a-In-Zn-O (cation ratio In:Zn = 2:1), In atom (bonded to 5 O; to 6 O without the defect; 2.58 Å from the defect) at an O vacancy holding one H (charge +1; as H on metal; the missing O was bonded to 2 In and 2 Zn; nearest metals Zn at 2.2 Å, Zn at 2.3 Å, In at 2.3 Å, In at 2.6 Å and In at 3.0 Å) by HSE06 on r2SCAN geometries (remark: such values missed their lab check, which had only other elements; a learned potential made the glass; the sign means little, as η is near 1) => quadrupole coupling constant C_Q of ¹¹⁵In 264 MHz